Calculated properties

Formula & Symmetry & Case & Theory & Density-of-states mass of the holes by G0W0 [mₑ] \\
\hline
ScSnSe$_{3}$ & P$\bar{3}$1m & start: r²SCAN, carriers: holes & G0W0@r²SCAN, with spin-orbit coupling where it matters, at 300 K & 3.68 \\